Simulation summary

[DFT (PBEsol)] Cd1 Pb2 S5 Sn2 (No. 166), +1.5% biaxial strain in (0001), no Poisson relaxation (remark: without LO-TO splitting): highest Γ-point phonon frequency = 230 cm^-1